{"compound": "Li2SrTa2O7", "space_group": "I4/mmm", "system": "+1.5% uniaxial strain along [001]", "method": "DFT (PBE)", "mean transverse strain [%]": -0.213}